DFT results

rev-vdW-DF2 predicts that the band of the O-H stretch of OH bonded to Si (2 modes per cell) at the reacting site before the step O-H* + O-Ru(C5H5)* → (O)2Ru* + CpH (earlier: RuCp2 binds at O-H and loses Cp as CpH) on a-SiO2 terminated by OH at an areal density of 4.1 nm⁻² (cell area 1.5 nm²) (remark: one small patch, and a learned potential made the glass) has an avg. bond length (stretching bonds) of 0.971 Å.
r2SCAN+rVV10 predicts that the band of the Si-N stretch of NH2 bonded to Si (3 modes per cell) at the reacting site before the step N-H* + Ru(EtCp)(dmpd) → N-Ru(EtCp)* + Hdmpd (dmpd = 2,4-dimethylpentadienyl) on β-Si3N4(0001) (NH2: 6.0 nm⁻², NH: 6.0 nm⁻²) (cell area 1.5 nm²) has an avg. bond length (stretching bonds) of 1.728 Å and a Cartesian harmonic force constant k coupling the two atoms along their bond of 20.2 eV/Å².
r2SCAN+rVV10 gives the band of the Si-N stretch of NH2 bonded to Si (one mode per cell) at the reacting site after the step NH3(g) → NH2* + H* (at the two atoms of one dimer (bare Si and bare Si)) on pristine Si(001)(2×1) (cell area 2.4 nm²) (remark: the product may have lower forms) an avg. bond length (stretching bonds) of 1.719 Å and a Cartesian harmonic force constant k coupling the two atoms along their bond of 22.6 eV/Å².